Simulation summary

DFT-r2SCAN run on 4H-SiC (P63mc), P on Si's site next to a vacancy of C, on the quasi-cubic site of C and the quasi-cubic site of Si, net spin 0 μB at charge +1 and 1 μB at charge 0, in a metastable form at charge +1 (remark: such values missed their lab check) finished: emission FWHM at 0 K for hole capture in charge state 0 = 0.36 eV
DFT-r2SCAN run on HfSiO4 (I41/amd), Ni on Hf's site, net spin 3 μB at charge -1 and 2 μB at charge -2 (remark: such values missed their lab check) finished: emission FWHM at 0 K for electron capture in charge state -1 = 0.54 eV
HISS run on rutile titanium dioxide (P4_2/mnm, no. 136), substitutional Rh on the Ti site (RhTi), spin state with total moment 1 μB for defect charge 0 and 0 μB for defect charge -1 (remark: depends on the cell's size; the host also self-traps holes; such values missed their lab check) finished: emission FWHM at 0 K for hole capture in charge state -1 = 0.54 eV
HISS run on zinc-blende Si0.5Ge0.5, substitutional B on the Ge site paired with a Ge vacancy (BGe–VGe), atomically ordered alloy, net magnetization 1 μB/cell (q = 0), 0 μB/cell (q = -1) (remark: the same atoms are lower as another defect; the spin is unsure; a lower electronic state was found; such values missed their lab check) finished: emission FWHM at 0 K for electron capture in charge state 0 = 0.13 eV, emission FWHM at 0 K for hole capture in charge state -1 = 0.16 eV
HISS run on GaAs (gallium arsenide), substitutional Rh on the Ga site (RhGa), spin state with total moment 1 μB for defect charge +1 and 2 μB for defect charge 0 (remark: the spin is unsure; such values missed their lab check) finished: emission FWHM at 0 K for electron capture in charge state +1 = 0.12 eV, emission FWHM at 0 K for hole capture in charge state 0 = 0.12 eV
HISS run on cubic indium oxide, substitutional N on the O site paired with an O vacancy (NO–VO), N↑ − N↓ equivalent to 1 μB at q = +2 and 0 μB at q = +1, higher-lying local minimum at q = +2 (remark: one charge is never the lowest (negative U); such values missed their lab check) finished: emission FWHM at 0 K for electron capture in charge state +2 = 0.46 eV
DD-r²SCAN run on rutile germanium dioxide, substitutional Tc on the Ge site (TcGe), spin state with total moment 1 μB for defect charge +2 and 2 μB for defect charge +1 (remark: such values missed their lab check) finished: emission FWHM at 0 K for electron capture in charge state +2 = 0.57 eV
DD-r²SCAN run on cubic scandium oxide, substitutional Zr on the Sc site (ZrSc), Sc site with O coordination number 6 and average bond distance 2.12 Å, supercell moment 1 μB for charge 0, 0 μB for charge -1 (remark: one charge is never the lowest (negative U); such values missed their lab check) finished: emission FWHM at 0 K for hole capture in charge state -1 = 0.57 eV
DFT-r2SCAN run on alpha-Al2O3 (R-3c), Hg on Al's site, net spin 1 μB at charge 0 and 0 μB at charge -1 (remark: such values missed their lab check) finished: emission FWHM at 0 K for electron capture in charge state 0 = 0.57 eV
DFT-HSE06 run on beta-Ga2O3 (C2/m), vanadium (V, which isn't a vacancy) on Ga's site, on the Ga site with 4 O neighbours at a mean 1.84 Å, net spin 0 μB at charge +2 and 1 μB at charge +1, in a metastable form at charge +1 (remark: such values missed their lab check) finished: emission FWHM at 0 K for electron capture in charge state +2 = 0.63 eV
DFT-HSE06 run on C (Fd-3m), Sn on C's site next to a vacancy of C, net spin 2 μB at charge 0 and 1 μB at charge -1 (remark: such values missed their lab check) finished: emission FWHM at 0 K for electron capture in charge state 0 = 0.15 eV, emission FWHM at 0 K for hole capture in charge state -1 = 0.15 eV
DFT-HSE06 run on Si (silicon), substitutional As paired with F in an interstitial position (As_Si–F_i), spin state with total moment 0 μB for defect charge +2 and 1 μB for defect charge +1 (remark: one charge is never the lowest (negative U); the pair isn't bound at some charges; such values missed their lab check) finished: emission FWHM at 0 K for electron capture in charge state +2 = 0.08 eV, emission FWHM at 0 K for hole capture in charge state +1 = 0.20 eV
DFT-r2SCAN run on alpha-quartz silica, substitutional Ge on the Si site paired with substitutional Sn on the Si site (GeSi–SnSi), spin state with total moment 1 μB for defect charge -1 and 0 μB for defect charge -2 (remark: the same atoms are lower as another defect; such values missed their lab check) finished: emission FWHM at 0 K for hole capture in charge state -2 = 0.62 eV
DFT-HSE06 run on cubic Y2O3 (Ia-3), Zr on Y's site, on the Y site with 6 O neighbours at a mean 2.28 Å, net spin 1 μB at charge 0 and 0 μB at charge -1, in a metastable form at charge -1 (remark: a lower electronic state was found; the host also self-traps holes; such values missed their lab check) finished: emission FWHM at 0 K for hole capture in charge state -1 = 0.50 eV
DFT-r2SCAN run on ordered Hf0.5Zr0.5O2 (Pc, no. 7), substitutional Rh on the Hf site (RhHf), spin state with total moment 1 μB for defect charge 0 and 0 μB for defect charge -1 (remark: the host also self-traps holes; such values missed their lab check) finished: emission FWHM at 0 K for hole capture in charge state -1 = 0.47 eV
DFT-HSE06 run on GaN (gallium nitride), substitutional Fe on the Ga site paired with substitutional Sn on the Ga site (FeGa–SnGa), N↑ − N↓ equivalent to 5 μB at q = +1 and 4 μB at q = 0, higher-lying local minimum at q = 0 (remark: such values missed their lab check) finished: emission FWHM at 0 K for hole capture in charge state 0 = 0.46 eV